Calculated properties

formula; symmetry; method; CIE L*; CIELAB a* (+ red, − green); CIELAB b*; chroma C*
NdAuAs2; Pnma, #62; DFT (r2SCAN); 76; -2; 1; 2
La4O; Pm-3m; r²SCAN+rVV10; 87; 1; -1; 1
Ni3Cu; R-3m, #166; DFT (r2SCAN); 84; 1; 5; 6
Sr2Mg3; Cmce, #64; DFT (r2SCAN); 87; 1; 8; 8
Sc3NiGa3Sn2; P-62m; DFT (r2SCAN); 76; 2; -2; 3
MgRh6SiAs3; P-6m2, #187; DFT (r2SCAN); 75; 3; 1; 3
Sc3In2Te6; C2/m, #12; r²SCAN+rVV10; 71; -2; -1; 3
Er5Mg24; I-43m, #217; DFT (r2SCAN); 88; 4; 1; 4
RhZnIn2; P63/mmc, #194; DFT (r2SCAN); 77; -3; 3; 4
In5Sn2Bi; Pbam, #55; DFT (r2SCAN); 90; 0.00; -1; 1
ScZnSn; P63/mmc, #194; DFT (r2SCAN); 76; 3; 0.00; 3
K2AgCu2Cl6; C2/m, #12; r²SCAN+U+rVV10; 34; -4; 9; 10
V3CoNi2; P4/mmm, #123; DFT (r2SCAN); 82; 0.00; 0.00; 0.00
Yb2IrIn8; P4/mmm; DFT (r2SCAN); 86; -1; 0.00; 1
BaPt6Ga12; R-3m, #166; DFT (r2SCAN); 80; 1; -1; 1
LaPd4S2; P42/mnm; DFT (r2SCAN); 75; 2; 4; 5
Heusler TmAu2In; -; DFT (r2SCAN); 91; -4; 15; 16
La2Pd5Zn12; R-3m, #166; DFT (r2SCAN); 82; 1; 7; 7
YMgGe; I4/mmm, #139; DFT (r2SCAN); 71; -2; 0.00; 2
AgNiTe; P4/nmm; DFT (r2SCAN); 69; -5; -8; 9
Zr6FeGe2; P-62m, #189; DFT (r2SCAN); 77; 0.00; 4; 4
MgRh4Sn2; R-3m, #166; DFT (r2SCAN); 76; 5; 4; 7
Ag2Zn7Al2; C2/m, #12; DFT (r2SCAN); 89; 0.00; -1; 2
SrAuZn3; I4mm, #107; DFT (r2SCAN); 89; 0.00; 4; 4
Au4Ga3; I4/mmm, #139; DFT (r2SCAN); 87; 1; 2; 2
LaMgGa4; P6/mmm, #191; DFT (r2SCAN); 84; 3; 4; 5
ScMn2CP; Cmcm; DFT (r2SCAN); 75; 4; 4; 5
PdAg2Au6; C2/m, #12; DFT (r2SCAN); 82; 1; 7; 7
Ca2AuSb; P4/mmm; r²SCAN+rVV10; 79; 6; 11; 12
FeCoGaAl; Pmmm, #47; DFT (r2SCAN); 74; 3; 5; 5
AgAuZn5; P4/mmm, #123; DFT (r2SCAN); 92; -1; 3; 3
Ca2NiIn8; P4/mmm, #123; DFT (r2SCAN); 89; -1; 2; 2